DFT results

Calculations on the (10-12) surface plane of hexagonal C2TiW [P6_3/mmc] with r²SCAN yield a surface energy of 2.83 J/m2.
Calculations on trigonal Ge3Si [P3m1] with HSE06 yield a theoretical least direct gap of 0.66 eV and a theoretical band gap with spin-orbit coupling of 0.56 eV.
With r²SCAN, we obtain for monoclinic GdNbO6Ti [P2_1/c] (elements: metals) an energy of the cheapest swap of two unlike atoms of 0.11 eV.
Calculations on Mg2HgZn2Se5 [I-4m2] with HSE06 yield a theoretical band gap of 1.92 eV.